Computed values

Formula  Space group  Case  Functional  Share of the lattice thermal conductivity that is tunnelling between modes at 300 K by the Boltzmann equation in a learned potential [%]  Share of the heat-carrying phonons' scattering that is by four-phonon collisions at 300 K by the Boltzmann equation in a learned potential [%]  Free path beyond which half of the heat is carried at 300 K by the Boltzmann equation in a learned potential [nm]
YSbO4  P2/c  temperature: 300  Boltzmann equation in PET-MAD, on a structure that the potential relaxed and DFT didn't  4  7  18.3
monoclinic YNbO₄  -  temperature: 300  Boltzmann equation in PET-MAD, on a structure that the potential relaxed and DFT didn't  11  6  11.1
ThP₂  P2₁/m, monoclinic  temperature: 300  Boltzmann equation in PET-OMat, on a structure that the potential relaxed and DFT didn't  1  5  34.2
Li2CdGeS4  Pmn21  temperature: 300  Boltzmann equation in PET-MAD, on a structure that the potential relaxed and DFT didn't  2  10  106.7